Computed values

At the rev-vdW-DF2 level, AlH(Me-amd) adsorbed on Al/Sc-terminated Al3Sc(111) (Me-amd: N,N'-dimethylacetamidinate) shows a shortest interfacial Al–Sc bond, adsorbate Al to surface Sc of 2.75 Å, a nearest-neighbor distance from adsorbate Al to surface Al of 2.78 Å, a shortest interfacial H–Sc bond, adsorbate H to surface Sc of 2.07 Å, a d(Al–N) in the adsorbate of 1.93 Å, a maximum C–N bond distance in the adsorbate of 1.45 Å and a d(Al–C) in the adsorbate of 2.35 Å.